DFT results

Compound, Space group, Theory, Formation enthalpy [eV per atom]
K3LiMo6Se8, P-1, r2SCANh, -0.93
NaNbTe2, P63/mmc, r2SCAN+rVV10, -0.77
orthorhombic TaRh₄Zn₂, "Cmmm, no. 65", r²SCAN, -0.50
MgHf2N3, C2/m, r²SCAN, -1.75
orthorhombic SrCaBN₂Cl, "Pnma, no. 62", r²SCAN, -1.74
monoclinic Li₂Co₁₂Ni₇, "P2/m, no. 10", r²SCAN, 0.02
trigonal GaWTe₃, "P3, no. 143", r2SCAN+D4, -0.21
rhombohedral LiCuWO₄, "R-3, no. 148", r2SCAN+U, -1.85
hexagonal antiperovskite Ba₃SbN, "P6₃/mmc, no. 194", r²SCAN, -1.09
KBa14Bi6In6IO42, R-3, r2SCANh, -2.07
Ra2Bi2O7, Imma, r2SCAN+rVV10, -1.82
gamma-Pd₂Zn₁₁, -, r²SCAN, -0.26